{"compound": "CH3OH* → CH2OH* + H* on Mo(110) precovered with 7.1 F/nm²", "system": "cell cross-section 1.12 nm^2", "method": "harmonic transition-state theory on r²SCAN+rVV10//rev-vdW-DF2", "remark": "the same calculation in rev-vdW-DF2 missed its lab check on clean surfaces' barriers; the barrier may be too high, as the path starts above the reactants' lowest state; the layer rearranges into a higher form than its reference, and a lower one may exist", "log10(k_f/s⁻¹) at 200 °C": 3.4, "log10(k_f/s⁻¹) at 300 °C": 5.0, "log10(k_f/s⁻¹) at 400 °C": 6.2}
{"compound": "elementary step CH3C(CH3)O* + O* → CH3C(CH2)O* + OH* on Ru(0001)", "method": "harmonic transition-state theory on optB88-vdW//rev-vdW-DF2", "remark": "the same calculation in rev-vdW-DF2 missed its lab check on barriers; the barrier may be too low, as DFT didn't follow the whole path", "log10 of the forward reaction rate per site in s⁻¹ at unit coverages and 200 °C": 4.1, "log10 of the forward reaction rate per site in s⁻¹ at unit coverages and 300 °C": 5.8, "log10 of the forward reaction rate per site in s⁻¹ at unit coverages and 400 °C": 7.0, "log10 of the reverse rate coefficient in s⁻¹ per surface site at 300 °C, for unit coverages of the reacting species": 7.3}